Calculated properties

1. disodium disilicate in Pbcm, orthorhombic: r²SCAN weighted surface energy of the Wulff shape 0.45 J m-2, Wulff area fraction of the main facet family 43 %, Wulff shape flatness 1.05, particle elongation (Gibbs–Wulff construction) 3.64, Wulff shape sphericity Ψ 0.71, ΔEf (5 nm particle) -2.647 eV per atom
2. CdIn2ZrS6 in I4_1/amd, tetragonal, (001)-oriented surface: r²SCAN+rVV10 E_vac − E_VBM 6.38 eV